rev-vdW-DF2 predicts that the transition state of chlorine in-diffusion at the (110) surface of rhodium (1.6 Cl/nm², most stable surface site ↔ most stable subsurface site at 2.15–4.3 Å depth) has a largest host-lattice atomic displacement u$_{max}$ of 0.84 Å and an energy penalty for host lattice deformation of 3.57 eV.
rev-vdW-DF2 predicts that subsurface interstitial H under the Ti(0001) surface (1.9 H atoms/nm², most stable site up to 2.15 Å deep) (remark: magnetic, but relaxed without spin) has a largest host-lattice atomic displacement u$_{max}$ of 0.08 Å and an energy penalty for host lattice deformation of 0.06 eV.
rev-vdW-DF2 predicts that subsurface interstitial B under the Al-terminated γ-TiAl(110) surface (indices of the four-atom cell, 1.5 B atoms/nm², most stable site up to 2.15 Å deep) has a largest host-lattice atomic displacement u$_{max}$ of 0.26 Å and an energy penalty for host lattice deformation of 0.36 eV.
rev-vdW-DF2 gives the TS for inward diffusion of H at Si-terminated ZrSi$_{2}$(021) (axes c < a < b, the most weakly bound atom of an adsorbed layer of 9.8 H atoms/nm² (6 per cell), with the others left on the surface, between its most stable site on the surface and that up to 2.58 Å deep) a Δr$_{max}$ of the host atoms (due to all H in the cell) of 0.22 Å and a substrate deformation energy per supercell caused by all its H atoms of 0.54 eV.
rev-vdW-DF2 predicts that an interstitial F atom in the subsurface layers of the Ni/Si-terminated NiSi(010) slab (axes b < a < c, F adlayer of 10.4 atoms/nm² (6 per cell), minimum-energy site at depth 2.15–4.3 Å for the most weakly bound atom, with the rest left on the surface) (remark: a whole plane shifted sideways, so it may depend on the slab's size; metastable, as a structure with a displaced host atom lies lower) has a Δr$_{max}$ of the host atoms (due to all F in the cell) of 0.75 Å and a substrate deformation energy per supercell caused by all its F atoms of 3.44 eV.
rev-vdW-DF2 predicts that atomic O on the Pt(111) surface (the most weakly bound atom of an adsorbed layer of 4.2 O atoms/nm² (2 per cell), with the others left on the surface, most stable site) has a Δr$_{max}$ of the host atoms (due to all O in the cell) of 0.16 Å and a substrate deformation energy per supercell caused by all its O atoms of 0.35 eV.
rev-vdW-DF2 gives the TS for inward diffusion of F at Sc-terminated ScSi(010) (axes c < a < b, the most weakly bound atom of an adsorbed layer of 10.3 F atoms/nm² (6 per cell), with the others left on the surface, between its most stable site on the surface and that up to 2.15 Å deep) (remark: the saddle leads to a state with another adatom moved) a Δr$_{max}$ of the host atoms (due to all F in the cell) of 2.12 Å and a substrate deformation energy per supercell caused by all its F atoms of 6.68 eV.
rev-vdW-DF2 gives an adsorbed H atom on the Mo(100) surface (10.1 H/nm² adlayer (8 per cell), weakest-bound atom in its most stable position, in the presence of the other adatoms) a Δr$_{max}$ of the host atoms (due to all H in the cell) of 0.25 Å and a substrate deformation energy per supercell caused by all its H atoms of 0.49 eV.
rev-vdW-DF2 gives the TS for inward diffusion of O at Si-terminated NbSi$_{2}$(10-12) (adsorbed oxygen at 9.8 atoms per nm² (10 per cell), only the most loosely bound atom going subsurface, between its most favorable sites on the surface and at most 2.15 Å below it) (remark: the layer reconstructs the surface, and other reconstructions may be lower; the saddle leads to a state with another adatom moved) a Δr$_{max}$ of the host atoms (due to all O in the cell) of 1.51 Å and a substrate deformation energy per supercell caused by all its O atoms of 6.76 eV.
rev-vdW-DF2 gives the transition state of fluorine in-diffusion at the (110) surface of tungsten (F loading 10.5 atoms/nm² (6 per cell), one atom—the most weakly bound—between its preferred sites ≤ 2.15 Å and 2.15–4.3 Å deep, rest of the layer on the surface) (remark: the saddle leads to a state with another adatom moved) a Δr$_{max}$ of the host atoms (due to all F in the cell) of 0.67 Å and a substrate deformation energy per supercell caused by all its F atoms of 4.20 eV.
rev-vdW-DF2 gives subsurface interstitial P under the Pd(111) surface (1.7 P atoms/nm², most stable site up to 2.15 Å deep) a largest host-lattice atomic displacement u$_{max}$ of 0.80 Å and an energy penalty for host lattice deformation of 1.60 eV.
rev-vdW-DF2 gives subsurface interstitial N under the Mo/Si-terminated tetragonal MoSi2(110) surface (the most weakly bound atom of an adsorbed layer of 9.3 N atoms/nm² (5 per cell), with the others left on the surface, most stable site 2.15 to 4.3 Å deep) (remark: the layer reconstructs the surface, and other reconstructions may be lower) a Δr$_{max}$ of the host atoms (due to all N in the cell) of 1.48 Å and a substrate deformation energy per supercell caused by all its N atoms of 3.49 eV.